First-principles data

Formula & Space group & Method & Remark & Result & experiment \\
\hline
Fm-3m Ni(111) on P-3m1 La2O3(0001) & - & r2SCAN+rVV10 & - & minimum interfacial distance 2.12 Å; interface dipole 2.13 eV & - \\
Cu3NbS4(110)/InSb(110) junction & - & r2SCAN+rVV10 with HSE06 band edges & - & valence band step from InSb to Cu3NbS4 -1.11 eV; conduction band step from InSb to Cu3NbS4 1.38 eV & - \\
Pm-3m SrTiO3(100) on I-42d CuInSe2(110) & - & r2SCAN+rVV10 & - & W_sep 0.675 J/m²; minimum interfacial distance 2.12 Å; interface dipole -2.84 eV & - \\
MgTiO3(10-14)/LiAlGe(110) interface & - & r2SCAN+rVV10 & - & W_sep 1.03 J/m²; minimum interfacial distance 1.81 Å; interface dipole -0.158 eV & - \\
P-6c2 BaTiSi3O9(0001) on F-43m ZnSe(111)A & - & r2SCAN+rVV10 & - & W_sep 1.20 J/m²; minimum interfacial distance 1.85 Å; interface dipole 1.28 eV & - \\
AuZn(110)/SrS(100) interface, lattice match 2 & - & r2SCAN+rVV10 & - & minimum interfacial distance 2.45 Å; interface dipole 1.74 eV & - \\
ZrSe2/ZrS2 van der Waals heterostructure & - & HSE06 with r2SCAN's spin-orbit shift & - & computed band gap E_g of ZrS2 1.98 eV; computed band gap E_g of ZrSe2 1.08 eV & - \\
Fm-3m ThSe(100) on Pm-3m Fe4N(100) & - & r2SCAN+rVV10 & - & W_sep 2.24 J/m²; minimum interfacial distance 2.43 Å; work function of ThSe minus that of Fe4N -1.53 eV & - \\
BaNbO3(110)/CaBr2(010) interface & - & r2SCAN+rVV10 & this method failed a lab check: work of separation & W_sep 0.727 J/m² & - \\
Ca0.5Pb0.5Zr0.5Hf0.5O3/LaGaxY1−xO3 (x = 0.25) heterojunction, strained to Ca0.5Pb0.5Zr0.5Hf0.5O3 (001) & - & a dielectric-dependent hybrid + spin-orbit coupling & - & valence band step from LaGa0.25Y0.75O3 to Ca0.5Pb0.5Zr0.5Hf0.5O3 0.992 eV; computed band gap E_g of Ca0.5Pb0.5Zr0.5Hf0.5O3 4.48 eV; computed band gap E_g of LaGa0.25Y0.75O3 6.40 eV & - \\
BeTe(110)/SrZnF4(001) junction, lattice match 2 & - & r2SCAN+rVV10 with HSE06 band edges & - & valence band step from SrZnF4 to BeTe 5.29 eV; conduction band step from SrZnF4 to BeTe 0.0152 eV & - \\
Cu2HgGeS4(001)/Sb2Se3(100) junction & - & r2SCAN+rVV10 with HSE06 band edges & - & valence band step from Sb2Se3 to Cu2HgGeS4 0.421 eV; conduction band step from Sb2Se3 to Cu2HgGeS4 0.164 eV & - \\
P63/mmc InGaO3(0001) on I4/mmm Na2HgO2(001), fit 2 & - & r2SCAN+rVV10 & - & W_sep 0.497 J/m²; minimum interfacial distance 2.26 Å; interface dipole 0.518 eV & - \\
P-3m1 Sm2O2S(0001) on P21/c Ba3P14(010) & - & r2SCAN+rVV10 with HSE06 band edges & 4f levels left out & valence band step from Ba3P14 to Sm2O2S -1.01 eV; conduction band step from Ba3P14 to Sm2O2S 0.493 eV & - \\
β-(AlxGa1−x)2O3 (x = 0.125)/β-Al0.75In0.5Ga0.75O3 heterojunction, strained to β-Al0.75In0.5Ga0.75O3 (010) & - & a dielectric-dependent hybrid + spin-orbit coupling & this method failed a lab check: barrier for holes & valence band step from β-Al0.75In0.5Ga0.75O3 to β-Al0.25Ga1.75O3 0.0540 eV & - \\
Ag3Sn(001)/ZnSb2O6(100) interface & - & r2SCAN+rVV10 & this method failed a lab check: work of separation & W_sep 1.27 J/m² & - \\
Zn2AsI & I-42d & HSE06 with spin-orbit coupling where it matters, at 300 K & - & m*_DOS,h (HSE06) 0.45 m_e & - \\
TiSb2(101)/Bi2O3(010) interface & - & r2SCAN+rVV10 & this method failed a lab check: work of separation & W_sep 1.12 J/m² & - \\
MgS(100)/SiO2(001) (I-42d) interface, lattice match 2 & - & r2SCAN+rVV10 & - & minimum interfacial distance 1.87 Å & - \\
Re(10-11) contact on cubic LaAlO3(110) & - & r2SCAN+rVV10 with HSE06 band edges & this method failed a lab check: a barrier's change between two metals on one substrate & n-type Schottky barrier 0.948 eV; p-type Schottky barrier 3.92 eV & - \\
PtSTe on ZrNCl & - & r2SCAN+rVV10 & unreliable, as it has next to no gap & binding energy per unit area 12.8 meV/Å^2; vdW gap width 3.69 Å; interface dipole -0.0667 eV & - \\
SrAl4O7(100)/MnO2(100) junction & - & r2SCAN+rVV10 with HSE06 band edges & - & valence band step from MnO2 to SrAl4O7 -1.52 eV; conduction band step from MnO2 to SrAl4O7 2.30 eV & - \\
SrPd5(0001)/CaF2(110) interface & - & r2SCAN+rVV10 & this method failed a lab check: work of separation & W_sep 0.708 J/m² & - \\
cubic LaAlO3(110)/InSb(110) interface & - & r2SCAN+rVV10 & - & W_sep 0.619 J/m²; minimum interfacial distance 2.06 Å; interface dipole -0.370 eV & - \\
As2O5(101)/cubic C(111) interface & - & r2SCAN+rVV10 & - & minimum interfacial distance 1.38 Å & - \\
Au(001) on ZrO2(110) (polar orthorhombic hafnia structure) & - & r2SCAN+rVV10 with HSE06 band edges & - & n-type Schottky barrier 2.80 eV & Au on ZrO2: Schottky barrier for electrons = 3.5 eV (ALD film on (100) Si, internal photoemission) \\
Nb4O5(201)/SrY2O4(100) interface & - & r2SCAN+rVV10 & this method failed a lab check: work of separation & W_sep 1.28 J/m² & - \\
ZrN(100)/NaF(100) interface & - & r2SCAN+rVV10 & this method failed a lab check: work of separation & W_sep 1.37 J/m² & - \\
WZr on amorphous Al2O3 & - & DFT (r2SCAN) & a learned potential made the glass & separated-electrode WF 3.32 eV; unrelaxed work of separation 3.36 J/m² & - \\
InxAl1−xAs (x = 0.0625)/AlxGa1−xAs (x = 0.375) heterojunction, strained to GaAs (001) & - & HSE06 + spin-orbit coupling & - & conduction band step from In0.0625Al0.9375As to Al0.375Ga0.625As 0.183 eV; valence band step from Al0.375Ga0.625As to In0.0625Al0.9375As -0.293 eV; computed band gap E_g of In0.0625Al0.9375As 1.92 eV; computed band gap E_g of Al0.375Ga0.625As 1.81 eV & - \\
YZn(100)/Ba2OTe(001) interface & - & r2SCAN+rVV10 & this method failed a lab check: work of separation & W_sep 0.676 J/m² & - \\
Mg(0001)/Nb3B4(001) interface & - & r2SCAN+rVV10 & - & W_sep 2.74 J/m²; minimum interfacial distance 2.74 Å; work function of Mg minus that of Nb3B4 -0.155 eV & - \\